First-principles data

The recoil ejection of Cl from the surface of initially bare cubic TaN(100), then modified (added Cl: 5.2 per nm²) (outermost Cl atom with 1 Cl-Ta bond to the surface, 4.47 eV recoil along the outward surface normal, 0.77 nm² cell, 0 K, single trajectory) was studied in r2SCAN molecular dynamics, where its height gained by the chlorine atom after 10.61 fs equals 0.50 Å, its height gained by the chlorine atom after 23.85 fs equals 1.03 Å, its height gained by the chlorine atom after 40.07 fs equals 1.55 Å, its height gained by the chlorine atom after 59.72 fs equals 2.06 Å and its height gained by the chlorine atom after 82.17 fs equals 2.55 Å.